Computed values

With SevenNet-l3i5 (machine-learned potential), we obtain for neutral nickel on the magnesium site (Ni(Mg)) in MgNiPt2 [P4/mmm] (32-atom supercell, elemental reference states) a formation energy of 1.91 eV.
With HSE06 hybrid DFT, we obtain for the (110) face of GeHfNi [F-43m] (film 12.3 angstroms in thickness) an E_vac − E_VBM of 4.19 eV.
With SevenNet-l3i5 (machine-learned potential), we obtain for the (110) surface of CaYCu2Ga4 [Amm2] (5.3 Å film) a surface energy per unit area of 0.98 J m⁻².
With HSE06+D3(BJ), we obtain for iodine on the tellurium site (I(Te)) (site 1 of 4) in HfTa2Te8Zr [P-3m1] (1 of 24 replaced) a substitutional energy of -0.45 eV.
Calculations on Ge substituting for As (site 2 of 2) in Cs2Mo3As3 [P-6m2] (1 in 12) with r2SCAN meta-GGA yield a unit-cell parameter a of 10.85 Å, a c lattice constant of 4.455 Å, an avg. dopant–NN distance (4 neighbors) of 2.646 Å and a change in cell volume per atom of 0.242 %.
With r2SCAN meta-GGA, we obtain for NV2Zn [P6_3/mmc] an enthalpy of formation of -0.75 eV per atom.
Calculations on F2O6ScSe2Y [Pm] with HSE06 hybrid DFT yield an enthalpy of formation of -2.46 eV per atom.
Calculations on Cd2CuO8P2 [P-1] with PBEsol+DMFT yield a highest long-lived on-site d-electron moment in the paramagnetic (PM) phase of 0.861 Bohr magnetons and a largest unscreened (instantaneous) d-shell local moment of 0.938 Bohr magnetons.
With HSE06 hybrid DFT, we obtain for a neutral oxygen self-interstitial (O(i)) in LiO6Pb2Sc [R3] (40-atom supercell, elemental reference states) (remark: doubtful: it includes the strain energy of another functional's geometry) a formation energy of 1.59 eV.
Calculations on a neutral Al-on-In antisite (site 2 of 2) in InAl2N3 [R3] (24-atom cell) with DD-PBE0 yield a computed widest band gap in the vicinity of the Fermi level of 3.574 eV and a computed HOMO-LUMO gap of 3.574 eV.
With DFT-LDA, we obtain for Ag2Cl3Rb [Immm] (remark: doubtful: it includes the strain energy of another functional's geometry) an enthalpy of formation of -1.00 eV per atom.
With DFT (PBEsol), we obtain for a neutral hydrogen monovacancy (V(H)) (site 1 of 2) in H3Li3N2 [Pm] (supercell size: 32 atoms) a net magnetic moment of the simulation cell (spin only) of 1 Bohr magnetons and a maximum local spin moment of 0.544 Bohr magnetons.